Crystal; Space group; System; Functional; Result
Ti3O5F; P4/mmm, tetragonal; wavelength: 633, thickness: 10; PBEsol; "b* value -14; CIELAB chroma 14; flat-surface absorptance averaged over the solar spectrum 59 %; daylight transmittance at a film thickness of 10 nm 90 %; width of the spectral range with hyperbolic behavior 1.42 eV; reflectance contrast between polarisations at 633 nm 27 points"
CsZnScSe3; Cmcm; -; r2SCAN; formation energy from the elements -1.55 eV atom⁻¹
Cs2Cu2TiTe4; C222, orthorhombic; -; r2SCAN+rVV10; "calculated density 5.50 g cm⁻³; energy above the convex hull of competing phases -59 meV atom⁻¹; atomisation energy per atom 3.62 eV atom⁻¹"
chalcopyrite lithium aluminum telluride; -; -; r2SCAN; "calculated density 3.98 g cm⁻³; energy above the convex hull of competing phases -57 meV atom⁻¹; atomisation energy per atom 3.28 eV atom⁻¹"